V2P5O16 (P2/c, No. 13) | DFT (r2SCAN) | calculated whole band gap of the insulating spin 3.96 eV
ScTeSe4(1 0 0) slab (C2/m, No. 12), Se termination above Se and ScTe | r²SCAN+rVV10 | surface energy 0.17 J/m²
BaAgScSe3 (P21/m), F on Se's site, site 2e at 0.54 0.25 0.36 | hybrid DFT (HSE06) | transition level above valence band (+1/0) 1.39 eV | transition level below conduction band (+1/0) 0.03 eV
MoVGa2O6(1 0 0) slab (C2/c, No. 15), Ga termination above O, from the bulk band edges | r²SCAN+U | ionization potential 5.99 eV